DFT results

## trigonal Cd2SrSb2 (P-3m1), (11-20) surface plane, 9.4 Å thick film
r²SCAN results
valence band maximum below the vacuum level: 4.11 eV

## tetragonal GaIn2P3 (I-4m2), (100) surface plane, 4.0 Å thick film
RPBE results
valence band maximum below the vacuum level: 5.26 eV